Simulation summary

monoclinic K2AcBiTe4 [P2/m] / MACE-MPA-0 (machine-learned potential) / formation energy: -1.08 eV per atom
orthorhombic HfTi3Cr2Si4 [Amm2] / hybrid DFT (HSE06) / formation energy: -0.47 eV per atom
cubic BaGe2 [P4332] / DFT (PBEsol) / formation energy: -0.53 eV per atom
rhombohedral BeZn3Se3S [R3m] / OFR2 / formation energy: -0.81 eV per atom
Ba2N2Cl [C2/c] / DFT (PBEsol) / formation energy: -1.31 eV per atom
hexagonal Hf3IrAu2Al3 [P-62m] / PET-OMAD-S (machine-learned potential) / formation energy: -0.74 eV per atom
TiTa3NbC4 [Cm] / OFR2 (remark: doubtful: it includes the strain energy of another functional's geometry) / formation energy: -0.78 eV per atom
orthorhombic VZn5Pt3 [Imm2] / DFT (PBEsol) / formation energy: -0.38 eV per atom